{"compound": "GaVS4", "space_group": "Cmmm", "system": "at 7.5 gigapascals", "method": "PBEsol", "volume strain ε_V [%]": -6.920}
{"compound": "Zr2GeO6", "space_group": "P-3m1", "method": "SevenNet-0 (machine-learned potential)", "VRH shear modulus G [GPa]": 77.41, "Young's modulus (Voigt–Reuss–Hill average) [GPa]": 206.0, "second-order elastic constant C11 [GPa]": 300.5, "second-order elastic constant C12 [GPa]": 145.8, "second-order elastic constant C13 [GPa]": 163.3, "second-order elastic constant C33 [GPa]": 280.1}